First-principles data

At the r2SCAN level, LaIr$_3$Ge$_2$ (space group P6/mmm) shows a ρ$_0$ × λ (∥ c) of 8.220 10⁻¹⁶ Ω m².
At the PBEsol level, MgYPdAg (space group F$\bar{4}$3m) shows a ρ$_0$ × λ (∥ c) of 9.572 10⁻¹⁶ Ω m².
At the PBEsol level, Au$_4$Ag (space group I4/mmm) shows a ρ$_0$ × λ (∥ c) of 10.29 10⁻¹⁶ Ω m².
According to PBEsol, Lu$_3$N$_2$ (space group P$\bar{3}$m1) (constrained to the Sc$_3$N$_2$ lattice) has a ρ$_0$ × λ (∥ c) of 66.34 10⁻¹⁶ Ω m².